Computed values

formula; symmetry; case; method; remark; result
wurtzite GaN; P63mc; Be on Ga's site, charge 0, spin 1/2, about C3v symmetry, nucleus: Be with 3 N at 1.71 Å, part of the defect, 2.65 Å from the atom with the most spin; DD-PBE0 on HSE06 geometries; -; "isotropic part of the beryllium-9 hyperfine coupling tensor 1.14 MHz; ⁹Be anisotropic hyperfine parameter b (A∥ = a + 2b) -0.53 MHz; ⁹Be nuclear quadrupolar coupling constant CQ 2.07 MHz; integrated spin magnetization in the atom's Voronoi volume 0.006 electrons"
baddeleyite-type hafnium oxide; -; Al_Hf-Ta_Hf complex, charge -1, spin 1/2, about C1 symmetry, nucleus: O with 1 Ta at 2.02 Å and 2 Hf at 2.09 to 2.12 Å, 2.02 Å from the atom with the most spin; r2SCAN on HSE06 geometries; in a test radical the isotropic part was over 25% off the all-electron value; "a_iso(¹⁷O) 0.27 MHz; ¹⁷O anisotropic hfi parameter (A∥ − a)/2 -2.71 MHz"
BHF on Ir(100); -; -; RPBE//rev-vdW-DF2; "the same calculation in rev-vdW-DF2 missed its lab check; some starts fell apart, so it may be short-lived"; formation energy relative to BH₃(g), HF(g) and H₂(g) -2.05 eV
aluminum nitride; -; Ti_Al-Hᵢ complex, charge -1, spin 1/2, about Cs symmetry, nucleus: N with 3 Al at 1.85 to 1.87 Å and 1 Ti at 2.09 Å, 2.09 Å from the atom with the most spin; r2SCAN on HSE06 geometries; in a test radical the isotropic part was over 25% off the all-electron value; "a_iso(¹⁴N) -1.10 MHz; ¹⁴N dipolar HFCC A_dip (A∥ = A_iso + 2A_dip) 0.98 MHz"
amorphous In-Ga oxide (In:Ga = 1:2); -; "O atom (bonded to 1 In and 2 Ga; 3.73 Å from the defect) at an O vacancy (charge 0; the missing O was bonded to 2 In and 2 Ga; nearest metals Ga at 1.5 Å, In at 1.8 Å, In at 2.2 Å, Ga at 2.5 Å and Ga at 3.7 Å)"; r²SCAN; "such values missed their lab check; a learned potential made the glass"; "¹⁷O NMR quadrupolar coupling parameter C_Q 5.31 MHz; EFG asymmetry parameter η 0.39"
trigonal yttrium oxyfluoride; -; vanadium replacing Y; r²SCAN; -; "net atomic charge of V from Bader analysis, defect charge state +2 2.28 e; net atomic charge of V from Bader analysis, defect charge state +1 2.12 e; net atomic charge of V from Bader analysis, defect charge state 0 1.91 e; net atomic charge of V from Bader analysis, defect charge state -1 1.54 e; net atomic charge of V from Bader analysis, defect charge state -2 1.02 e; net atomic charge of V from Bader analysis, defect charge state -3 0.72 e"
α-cristobalite SiO2(101) with 4.9 single silanols per nm²; -; "band of the bend of CH bonded to two C and Zr (mixed with the C-C stretch of CH bonded to two C and Zr; the 4th highest in wavenumber of 6 such; 2 modes per cell) at the reacting site after the step O-SiMe3* + ZrCp(NMe2)3 → O-Zr(C5H5)(NMe2)2* + SiMe3(NMe2) (earlier: SiMe3(NMe2) binds at O-H and loses NMe2 as HNMe2), 1.6 nm² cell"; r2SCAN+rVV10; the product may have lower forms; band composition (share of the assigned motion) 55 %
Si DB backed by three Si atoms near the Si(001)/HfSiO₄ interface; -; 0.5 Å into the Si from interface 2, the lower (001) face of Si against HfSiO4, total charge 0, reaction: Si• + HF → Si-F + H; r2SCAN + harmonic transition-state theory; "one path at one site in one model; the released atom ends up bonded, not free; only H's modes are counted; no tunnelling; not checked against measurements"; "kf,H/kf,D at 125 °C 4.7; kf,H/kf,D at 400 °C 2.5; deuterium kinetic isotope effect (kH/kD) for the backward reaction at 125 °C 2.3; deuterium kinetic isotope effect (kH/kD) for the backward reaction at 400 °C 1.7"
bare, unpassivated (101) surface of the anatase polymorph of TiO₂; -; Cl atom (bonded to Zr) of intact adsorbed ZrCl4, surface coverage 0.86 nm⁻²; r2SCAN on r2SCAN+rVV10 geometries; -; "Bader charge on Cl in the ground state -0.58 e; Bader charge on core-ionised Cl, counting the hole's positive charge 0.10 e; screening electrons gained by the adsorbate with the core hole (Bader count, which overstates charge transfer) 0.29"
reaction MoOCl4(g) + 4 SiH2I2(g) → MoSi2(s) + SiCl4(g) + SiI2(g) + H2O(g) + 6 HI(g); -; -; rev-vdW-DF2; this method missed its lab check, putting depositions too far uphill; "electronic reaction energy ΔEr 1.08 eV; reaction Gibbs energy at 200 °C with all gaseous species at partial pressures of 1 bar -1.29 eV; reaction Gibbs energy at 300 °C with all gaseous species at partial pressures of 1 bar -1.76 eV; reaction Gibbs energy at 400 °C with all gaseous species at partial pressures of 1 bar -2.22 eV"
Mg₃CdTe₄; P-43m; Zr_Mg, alloy with ordered site occupancies; DD-RSH-CAM; -; "highest stable charge q 2 e; minimum stable charge q_min 0.00 e"
a free-standing (111) film of 6 cation layers cut from polar orthorhombic (Pca21) Hf0.5Zr0.5O2; -; polar axis c, Hf and Zr in alternate planes, with 1 × (OH⁻ added on the positive face and H⁺ added on the negative face), doped with 1 La for Hf and 1 interstitial H per 45 Å² cell, dopants in the outermost cation layer at the polarization's negative face; r2SCAN+rVV10; "not checked against measurements; sensitive to the arrangement of H; the k-mesh can miss a band edge"; "IE (positive polar face) 6.58 eV; IE of the P⁻ face 4.93 eV; EA (positive polar face) 2.62 eV; electron affinity (negative polarization face) 0.98 eV; calculated energy gap (counting any surface states) 4.0 eV"
elementary step Ru(dmbd)(CO)₃* → Ru(CH₃C(CH₂)C(CH₂)CH₂)(CO)₃* + H* on CO-precovered Ru(10-15) (5.9 CO/nm²); -; 1.69 nm² cell, dmbd: 2,3-dimethylbutadiene; harmonic transition-state theory on rev-vdW-DF2; "this method missed its lab check on clean surfaces' barriers; any barrier to entering the layer is left out; may be too fast, as any rise to the separated fragments isn't counted"; log10 of the reactive uptake coefficient at 300 °C, excluding site blocking by the layer 0.0
4H-silicon carbide; P6₃mc; F replacing C neighboring vanadium replacing Si, 4H polytype, charge 0, spin 1, on the hexagonal site of Si and the quasi-cubic site of C, about Cs symmetry, nucleus: C with 3 Si at 1.85 to 1.87 Å and 1 V at 2.01 Å, 2.01 Å from the atom with the most spin, mean of 2 alike; DD-PBE0 on HSE06 geometries; -; "A_iso(¹³C) -13.3 MHz; ¹³C anisotropic hyperfine parameter b (A∥ = a + 2b) 0.45 MHz; integrated spin magnetization in the atom's Voronoi volume -0.011 electrons"
dinickel silicide; Pnma; additional atom of cadmium, kick-out configuration on an Ni site; r²SCAN; -; "Bader charge on Cd 0.38 e; magnetic moment on the Cd atom 0 Bohr magnetons; relaxation volume 28.1 Å3; d_min(Cd-Si) 2.57 Å; d_min(Cd-Ni) 2.64 Å"
beta-gallium oxide; C2/m; As_Ga, charge +1, spin 1/2, on the Ga site with 4 O at a mean 1.84 Å, about Cs symmetry, nucleus: Ga with 6 O at 1.91 to 2.10 Å, 3.52 Å from the atom with the most spin, mean of 2 alike; HSE06; "this charge is never the stable one; the isotropic part lacks core polarization"; "isotropic hyperfine parameter a(⁶⁹Ga) 25.5 MHz; dipolar hyperfine coupling T(⁶⁹Ga) (A∥ = A_iso + 2T) 2.44 MHz"
hydroxylated monoclinic ZrO₂(-111) surface (4.5 bridging OH/nm²); -; "C atom (bonded to H, 2 C and Mg; one of 5 alike) of intact adsorbed MgCp2, surface coverage 0.75 nm⁻²"; r2SCAN ΔSCF on r2SCAN+rVV10 geometries; "not checked against measurements; partly dissociated, with a bond stretched by over 18%; a bond of the surface opens"; "ΔEB(C 1s) relative to C bound to H, 2 C and Mg in the free Mg(C5H5)2 molecule -1.87 eV; initial-state component of the C 1s core-level binding energy shift, referenced to C bonded to H, 2 C and Mg in isolated gas-phase MgCp2 -0.59 eV; core-hole screening (final-state) term of the C 1s shift relative to C bonded to H, 2 C and Mg in gaseous bis(cyclopentadienyl)magnesium -1.28 eV"
nickel; Fm-3m; freestanding NW (wire axis ∥ [110], D = 0.87 nm), 14-atom repeat unit; PBEsol; not checked against measurements; "excess energy with respect to bulk at 0 K 0.794 eV per atom; surface excess energy based on nominal area at 0 K 2.66 J/m²"
substitution step from [MoO₂(C₂O₄)(H₂O)₂] + C₂H₂O₄ to [MoO₂(C₂HO₄)₂(H₂O)] + H₂O in water; -; ligand, in any protonation state: oxalate; PBE0-D3(BJ)/SMD//B3LYP-D4 with no outer waters; not checked against measurements, and ωB97M-V/SMD's mean absolute error on binding constants is 9.3 log units; log_10 K (25 °C) -1.4
bixbyite indium oxide; Ia-3; Mg_In-Ti_In complex, charge +1, spin 1/2, on the In site with 6 O at a mean 2.18 Å and the In site with 6 O at a mean 2.19 Å, about C1 symmetry, nucleus: O with 1 Ti at 1.93 Å and 3 In at 2.32 to 2.48 Å, 2.25 Å from the atom with the most spin; r2SCAN on HSE06 geometries; a lower, rearranged state exists; "quadrupolar coupling constant χ of oxygen-17 -3.95 MHz; integrated spin magnetization in the atom's Voronoi volume 0.318 electrons"
7-cation-layer free-standing (0001) slab of hexagonal wurtzite ZnO (P63mc); -; 2×2 cell, with 2 × (OH⁻ added on the positive face and H⁺ added on the negative face), doped with 1 Ga for Zn and 1 N for O per 36 Å² cell, dopants in the outermost cation layer at the polarization's negative face; r2SCAN+rVV10; not checked against measurements; "mean bond-vector displacement upon doping in cation plane 1, counted from the positive polarization face 0.00 Å; mean bond-vector displacement upon doping in cation plane 2, counted from the positive polarization face 0.01 Å; mean bond-vector displacement upon doping in cation plane 3, counted from the positive polarization face 0.00 Å; mean bond-vector displacement upon doping in cation plane 4, counted from the positive polarization face 0.01 Å; mean bond-vector displacement upon doping in cation plane 5, counted from the positive polarization face 0.01 Å; mean bond-vector displacement upon doping in cation plane 6, counted from the positive polarization face 0.03 Å"
reactant-side complex in the gas-phase protolytic ligand exchange HfF₄ + CH₃CH(CH₃)OH → Hf(CH₃CH(CH₃)O)F₃ + HF; -; spin singlet; r2SCAN-D4//ωB97X-D3(BJ); not checked against measurements; enthalpy minus the summed enthalpies of the isolated reactants, all at 298 K -93.0 kJ mol⁻¹
the reaction ZrCpCl3(g) + 2 SiH3CH3(g) → ZrSi2(s) + CpH(g) + 2 CH4(g) + 3 HCl(g); -; -; RPBE//rev-vdW-DF2; this method missed its lab check, putting depositions too far uphill; "electronic reaction energy ΔEr 2.74 eV; reaction Gibbs energy at 200 °C with all gaseous species at partial pressures of 1 bar 1.22 eV; reaction Gibbs energy at 300 °C with all gaseous species at partial pressures of 1 bar 0.89 eV; reaction Gibbs energy at 400 °C with all gaseous species at partial pressures of 1 bar 0.56 eV"
niobium; Im-3m; freestanding NW (wire axis ∥ [100], D = 0.46 nm), 3-atom repeat unit; PBEsol + non-self-consistent spin-orbit coupling on rescaled r2SCAN geometries; functionals differ widely on its moments; DOS at EF 1.29 states/(eV atom)
α-Al₂O₃(0001), initially bare, with O replaced by 2 F at 0.7 per nm²; -; recoil ejection of F from the surface, F sitting 2.33 Å below the top atom, 3-fold coordinated to substrate Al, kicked straight out along the normal, lateral cell area 1.37 nm², 0 K; r2SCAN molecular dynamics; not checked against measurements; "threshold energy for recoil ejection 14.7 eV; recoil threshold energy normalised by the frozen-atom removal energy 1.86"
tungsten disilicide; I4/mmm; Sb diffusion via vacancies, replacing silicon, with a silicon-site vacancy as its partner; PBEsol on r2SCAN geometries; "the same calculation in r2SCAN missed its lab check; may not be converged with the cell's size"; Ea for diffusion at constant cv 0.04 eV
H_i in the interfacial region of Al₂O₃ on Ge(001); -; 2.2 Å into the Ge from interface 2, the lower (001) face of Ge against Al2O3, bonded to 1 O at charge +1, bonded to 1 Ge at charge -1; HSE06; "one site in one model; a metastable level; this method missed its lab check"; "Fermi energy relative to the Ge VBM at which charge states 0 and -1 are equally stable 0.26 eV; EC − Et (0/-1, Ge) 0.41 eV; (0/-1) charge transition level above the VBM of amorphous Al₂O₃ 2.51 eV; EC − Et (0/-1, a-Al₂O₃) 2.92 eV"
amorphous Ga-Zn oxide (Ga:Zn = 5:1); -; "O atom (bonded to 2 Ga and 1 Zn; 1.81 Å from the defect) at interstitial H (charge -1; as a hydroxyl; nearest metals Ga at 2.3 Å, Zn at 2.4 Å, Ga at 2.6 Å, Ga at 3.1 Å and Zn at 3.2 Å)"; r²SCAN; "such values missed their lab check; a learned potential made the glass; metals trap two of the electrons"; "¹⁷O NMR quadrupolar coupling parameter C_Q 3.89 MHz; EFG asymmetry parameter η 0.59"
unsupported 6-cation-layer Hf₀.₅Zr₀.₅O₂ (-111) slab cleaved from the monoclinic P21/c phase; -; Hf and Zr in alternate planes, bare, 1 Ba on Hf sites and 1 O vacancy per 44 Å² cell, dopants in the outermost cation layer; one-shot HSE06 on r2SCAN+rVV10 orbitals and geometries; the same calculation in r2SCAN+rVV10 missed its lab check; Ba segregation energy, middle-of-film reference, negative if energetically favored -3.121 eV per Ba
monolayer PtSe2 on a polar monolayer of CuGaP2Se6; -; √3×√3 on 1×1 cells, rotated by 30°, the polar layer strained to fit, the polar layer's dipole towards PtSe2, which lies on its side with the Cu; HSE06-D3(BJ) on r2SCAN+rVV10 geometries; not checked against measurements; ΔV (vacuum above minus vacuum below) 0.275 V
amorphous In-Zn mixed oxide with a molar In-to-Zn ratio of 2:1; -; "Zn atom (neighbours O at 1.92, 1.95, 1.97 and 2.13 Å; nearest metal Zn at 2.69 Å; 2.83 Å from the defect) at interstitial H (charge +1; as a hydroxyl; nearest metals In at 2.7 Å, In at 2.8 Å, Zn at 2.8 Å, In at 2.9 Å and In at 3.1 Å)"; LAK ΔSCF on r2SCAN geometries; "not checked against measurements; a learned potential made the glass; without the cell's charged background, about 0.2 eV higher per unit of positive charge"; Zn 2p binding energy relative to the average for zinc in the defect-free film 0.46 eV
GaP(001)-2×4 mixed-dimer surface, clean; -; "reaction PH2C(CH3)3(g) → PHC(CH3)3* + H* (dissociative adsorption; PHC(CH3)3 goes to the Ga atom and H to the P atom) at the two atoms of one dimer (bare Ga and bare P), 2.36 nm² surface cell"; r2SCAN+rVV10; charges from the smooth valence density; "Bader charge QB (reacting Ga, TS) 0.43 e; Bader charge QB (reacting H, TS) 0.04 e"